DFT results

Mn3Ta6O11 (space group P-3m1) was studied in r2SCAN+U (remark: the magnetic order is undecided), where its largest atomic moment equals 4.21 μB, its magnetisation equals 0.00 T and its lead of parallel spins over the best other order equals -29 meV per magnetic atom.
Within DFT (r2SCAN), MnSe (space group P-43n) is found to have a largest atomic moment of 4.25 μB, a magnetisation of 0.00 T and a lead of parallel spins over the best other order of -125.7 meV per magnetic atom.
Within r2SCAN+U, CrSrLiF6 (space group P-31c) (remark: the magnetic order is undecided) is found to have a largest atomic moment of 2.41 μB, a magnetisation of 0.29 T and a lead of parallel spins over the best other order of 0.0 meV per magnetic atom.
CoMgSr2O6 (space group Fm-3m) was studied in DFT (r2SCAN), where its largest atomic moment equals 1.41 μB, its magnetisation equals 0.31 T, its size of the spin polarisation at Fermi level equals 100 % and its lead of parallel spins over the best other order equals 62 meV per magnetic atom.